DFT results

## Ba3AcMnFeTi2O12 (I41/amd)
r²SCAN results
modulus of rigidity (G): 102 GPa
Young's modulus: 256 GPa

## NaPO<sub>3</sub> (C2/c)
r²SCAN results
heat of formation: -2.38 eV per atom
expt.: NaPO3 (phase not stated): formation enthalpy = -1208 kJ/mol (298 K)